Computed values

tetragonal Zr$_{2}$Pd$_{2}$Ag$_{2}$InAl (P-4m2), neutral Va$_{Ag}$ center, supercell size: 32 atoms
functional: r2SCAN meta-GGA
mean radial shift ⟨Δr⟩ of the defect's first neighbours (negative if inward): -0.064 angstrom
largest host-atom relaxation distance: 0.252 angstrom

Cd2ZnTe3 (Pm), neutral Te vacancy (site 4 of 6), 24-atom cell
functional: r2SCAN meta-GGA
mean radial shift ⟨Δr⟩ of the defect's first neighbours (negative if inward): -0.305 angstrom
largest host-atom relaxation distance: 0.961 angstrom

tetragonal SnGe$_{2}$Si$_{13}$ (P-42m), neutral Va$_{Ge}$ center (site 2 of 2), supercell size: 32 atoms
functional: DFT (PBEsol)
mean radial shift ⟨Δr⟩ of the defect's first neighbours (negative if inward): -0.148 angstrom
largest host-atom relaxation distance: 0.172 angstrom

tetragonal MgHfTi$_{2}$C (P4/mmm), neutral Va$_{Hf}$ center, supercell size: 30 atoms
functional: r2SCAN meta-GGA
mean radial shift ⟨Δr⟩ of the defect's first neighbours (negative if inward): 0.038 angstrom
largest host-atom relaxation distance: 0.120 angstrom

Al5AsSb4 (I-4), neutral Al-on-Sb antisite, 40-atom cell
functional: r2SCAN meta-GGA
mean radial shift ⟨Δr⟩ of the defect's first neighbours (negative if inward): -0.077 angstrom
largest host-atom relaxation distance: 0.112 angstrom

trigonal In$_{5}$GaN$_{5}$Sb (P3m1), neutral Va$_{N}$ center (site 2 of 5), supercell size: 36 atoms
functional: r2SCAN meta-GGA
mean radial shift ⟨Δr⟩ of the defect's first neighbours (negative if inward): -0.093 angstrom
largest host-atom relaxation distance: 0.268 angstrom

trigonal HfTiInN (P-3m1), neutral Ti$_{In}$ center, supercell size: 32 atoms
functional: r2SCAN meta-GGA
mean radial shift ⟨Δr⟩ of the defect's first neighbours (negative if inward): -0.008 angstrom
largest host-atom relaxation distance: 0.053 angstrom

trigonal W$_{2}$AgCuAl$_{8}$ (P312), neutral Va$_{W}$ center (next to 3 Ag and 9 Al), supercell size: 36 atoms
functional: r2SCAN meta-GGA
mean radial shift ⟨Δr⟩ of the defect's first neighbours (negative if inward): 0.003 angstrom
largest host-atom relaxation distance: 0.284 angstrom

tetragonal ZrGa$_{2}$Al (I-4m2), neutral Va$_{Zr}$ center, supercell size: 36 atoms
functional: r2SCAN meta-GGA
mean radial shift ⟨Δr⟩ of the defect's first neighbours (negative if inward): -0.075 angstrom
largest host-atom relaxation distance: 0.266 angstrom

rhombohedral Hf$_{6}$CN$_{5}$ (R-3), neutral Va$_{N}$ center (site 1 of 3), supercell size: 48 atoms
functional: r2SCAN meta-GGA
mean radial shift ⟨Δr⟩ of the defect's first neighbours (negative if inward): 0.045 angstrom
largest host-atom relaxation distance: 0.097 angstrom

tetragonal CaNi$_{2}$SiAs (I4mm), neutral Va$_{Ni}$ center, supercell size: 25 atoms
functional: r2SCAN meta-GGA
mean radial shift ⟨Δr⟩ of the defect's first neighbours (negative if inward): -0.030 angstrom
largest host-atom relaxation distance: 0.068 angstrom

rhombohedral K$_{8}$Na$_{3}$Tl$_{13}$ (R-3m), neutral Va$_{Tl}$ center (next to 5 K, 1 Na and 6 Tl), supercell size: 24 atoms
functional: r2SCAN meta-GGA
mean radial shift ⟨Δr⟩ of the defect's first neighbours (negative if inward): 0.010 angstrom
largest host-atom relaxation distance: 0.153 angstrom

tetragonal ThAsS (P4/nmm), neutral Va$_{As}$ center, supercell size: 24 atoms
functional: r2SCAN meta-GGA
mean radial shift ⟨Δr⟩ of the defect's first neighbours (negative if inward): -0.032 angstrom
largest host-atom relaxation distance: 0.063 angstrom

In2TeSe (P3m1), neutral Se vacancy (site 2 of 2), 32-atom cell
functional: r2SCAN+D3(BJ)
mean radial shift ⟨Δr⟩ of the defect's first neighbours (negative if inward): -0.222 angstrom
largest host-atom relaxation distance: 0.223 angstrom

Fe2Co3Pt (P4/mmm), neutral Co vacancy (14-fold site), 24-atom cell
functional: r2SCAN meta-GGA
mean radial shift ⟨Δr⟩ of the defect's first neighbours (negative if inward): -0.032 angstrom
largest host-atom relaxation distance: 0.060 angstrom

Ta4W3Ru (Pmmm), neutral W vacancy (site 2 of 2), 32-atom cell
functional: r2SCAN meta-GGA
mean radial shift ⟨Δr⟩ of the defect's first neighbours (negative if inward): -0.057 angstrom
largest host-atom relaxation distance: 0.063 angstrom

tetragonal RuNiCu$_{4}$Al$_{6}$ (P4mm), neutral Ru$_{Cu}$ center (site 2 of 4), supercell size: 48 atoms
functional: r2SCAN meta-GGA
mean radial shift ⟨Δr⟩ of the defect's first neighbours (negative if inward): 0.002 angstrom
largest host-atom relaxation distance: 0.048 angstrom

tetragonal Cd$_{2}$SSe (I4$_{1}$/amd), neutral Va$_{Se}$ center, supercell size: 32 atoms
functional: r2SCAN meta-GGA
mean radial shift ⟨Δr⟩ of the defect's first neighbours (negative if inward): 0.069 angstrom
largest host-atom relaxation distance: 0.154 angstrom

tetragonal Sr$_{2}$AuBi (P4/mmm), neutral Va$_{Sr}$ center, supercell size: 32 atoms
functional: r2SCAN meta-GGA
mean radial shift ⟨Δr⟩ of the defect's first neighbours (negative if inward): 0.178 angstrom
largest host-atom relaxation distance: 0.477 angstrom

tetragonal SrCu$_{4}$As$_{2}$ (P4$_{2}$/mnm), neutral Va$_{Sr}$ center, supercell size: 28 atoms
functional: r2SCAN meta-GGA
mean radial shift ⟨Δr⟩ of the defect's first neighbours (negative if inward): -0.045 angstrom
largest host-atom relaxation distance: 0.138 angstrom

tetragonal SrMg$_{2}$H$_{6}$ (P4/mmm), neutral Va$_{H}$ center (site 1 of 3), supercell size: 72 atoms
functional: r2SCAN meta-GGA
mean radial shift ⟨Δr⟩ of the defect's first neighbours (negative if inward): 0.023 angstrom
largest host-atom relaxation distance: 0.034 angstrom

trigonal Cd$_{4}$Hg$_{2}$SeTe$_{5}$ (P3m1), neutral Te$_{Hg}$ center (next to 1 Se and 3 Te), supercell size: 36 atoms
functional: HSE06 hybrid DFT
mean radial shift ⟨Δr⟩ of the defect's first neighbours (negative if inward): 0.155 angstrom
largest host-atom relaxation distance: 0.425 angstrom

orthorhombic WMoRu$_{5}$Co (Amm2), neutral W$_{Mo}$ center, supercell size: 32 atoms
functional: r2SCAN meta-GGA
mean radial shift ⟨Δr⟩ of the defect's first neighbours (negative if inward): 0.001 angstrom
largest host-atom relaxation distance: 0.003 angstrom

BaGa (P63/mmc), neutral Ga-on-Ba antisite, 24-atom cell
functional: r2SCAN meta-GGA
mean radial shift ⟨Δr⟩ of the defect's first neighbours (negative if inward): 0.033 angstrom
largest host-atom relaxation distance: 1.494 angstrom

triclinic TiCuAl$_{2}$ (P1), neutral Va$_{Cu}$ center, supercell size: 36 atoms
functional: r2SCAN meta-GGA
mean radial shift ⟨Δr⟩ of the defect's first neighbours (negative if inward): 0.005 angstrom
largest host-atom relaxation distance: 0.075 angstrom

tetragonal CaCu$_{6}$As$_{2}$ (P4/mmm), neutral Va$_{As}$ center, supercell size: 36 atoms
functional: r2SCAN meta-GGA
mean radial shift ⟨Δr⟩ of the defect's first neighbours (negative if inward): -0.058 angstrom
largest host-atom relaxation distance: 0.239 angstrom

orthorhombic Al$_{4}$As$_{3}$Sb (I2$_{1}$2$_{1}$2$_{1}$), neutral Va$_{Al}$ center (next to 2 As and 2 Sb), supercell size: 32 atoms
functional: r2SCAN meta-GGA
mean radial shift ⟨Δr⟩ of the defect's first neighbours (negative if inward): -0.198 angstrom
largest host-atom relaxation distance: 0.465 angstrom

hexagonal close-packed magnesium metal, neutral Va$_{Mg}$ center, supercell size: 36 atoms
functional: r2SCAN meta-GGA
mean radial shift ⟨Δr⟩ of the defect's first neighbours (negative if inward): -0.018 angstrom
largest host-atom relaxation distance: 0.022 angstrom

CaLa2Pt2 (P4/mbm), neutral Pt vacancy, 30-atom cell
functional: r2SCAN meta-GGA
mean radial shift ⟨Δr⟩ of the defect's first neighbours (negative if inward): 0.059 angstrom
largest host-atom relaxation distance: 0.147 angstrom

rhombohedral SiGe (R3), neutral Ge$_{Si}$ center (next to 4 Ge), supercell size: 32 atoms
functional: r2SCAN meta-GGA
mean radial shift ⟨Δr⟩ of the defect's first neighbours (negative if inward): 0.044 angstrom
largest host-atom relaxation distance: 0.046 angstrom

tetragonal Ti$_{2}$NbZn (I4/mmm), neutral Ti$_{Zn}$ center, supercell size: 36 atoms
functional: r2SCAN meta-GGA
mean radial shift ⟨Δr⟩ of the defect's first neighbours (negative if inward): 0.021 angstrom
largest host-atom relaxation distance: 0.052 angstrom

hexagonal Hf$_{3}$RhCoCuAl$_{3}$ (P-6), neutral Va$_{Hf}$ center, supercell size: 27 atoms
functional: r2SCAN meta-GGA
mean radial shift ⟨Δr⟩ of the defect's first neighbours (negative if inward): -0.063 angstrom
largest host-atom relaxation distance: 0.603 angstrom